Simulation summary

Si3C (Cmcm), neutral O interstitial, 32-atom cell, C-rich by LAK (remark: doubtful: it includes the strain energy of another functional's geometry) → E_form -3.03 eV
Ca2IrRhZn4 (Amm2, #38) by optB88-vdW (remark: doubtful: it includes the strain energy of another functional's geometry) → ΔE_mix vs. Cmcm CaRhZn2 and Cmcm CaIrZn2 -0.094 meV/atom
Ti2Ni2Ag (P4/mbm), Nb substituting for Ti, 1 in 12 by HSE06 → DOS near EF (about ±0.4 eV) 0.535 states/eV per atom
InGa4Al3N8 (Cm, #8), Mg substitutional on Al (site 3 of 3), 1 in 9 by SevenNet-0 (machine-learned potential) → substitutional energy 1.98 eV
Sc6SiTe5 (C2/m), (010) surface, 12.2 Å film by r2SCAN → E_vac − EF 3.36 eV
Ga3Al4N3As4 (Imm2, #44) by HSE06 → DOS near EF (about ±0.4 eV) 0.077 states/eV per atom
MgZn5S5Se (R3m, #160), Cl substitutional on S (site 4 of 5), 1 in 20 by HSE06 → theoretical largest eigenvalue gap in the neighborhood of the Fermi level 2.457 eV, theoretical energy of the lowest unoccupied state relative to the highest occupied state 0.000 eV
stannite-type Cu2ZnGeTe4, Pd substitutional on Cu, 25% Pd by HSE06 → theoretical energy of the lowest unoccupied state relative to the highest occupied state 0.000 eV
Sc2Al3N5 (Imm2), C substituting for N (next to 4 Al), 1 in 25 by MACE-MPA-0 (machine-learned potential) → substitutional energy 3.70 eV
InAlTe3 (Cc, #9) by r2SCAN+D3(BJ)-ATM → electron effective mass m* 0.27 m_0
SrMg2I6, Br substitutional on I (next to 2 Mg and 1 Sr) in a sheet, 1 in 18 by PBEsol → electron affinity (EA) 2.95 eV
MgNi3PdAg4 (Imm2, #44) by BEEF-vdW → E_f 0.04 eV per atom